Computed values

* AlInMgO$_4$ (R3m, No. 160): vdW-DF-cx Voigt–Reuss–Hill shear modulus 60.31 GPa, E$_{Hill}$ 160.1 GPa, elastic stiffness constant C$_{11}$ 236.4 GPa, elastic stiffness constant C$_{12}$ 124.8 GPa, elastic stiffness constant C$_{13}$ 103.6 GPa
* PbSiO$_4$ (P2/c, No. 13): DFT-r2SCAN Voigt–Reuss–Hill shear modulus 87.42 GPa, E$_{Hill}$ 228.1 GPa, ν$_H$ 0.304, speed of sound (longitudinal, polycrystalline) 6.280 km s⁻¹, polycrystalline shear wave velocity 3.329 km s⁻¹, Debye temperature from elastic wave velocities 505.9 K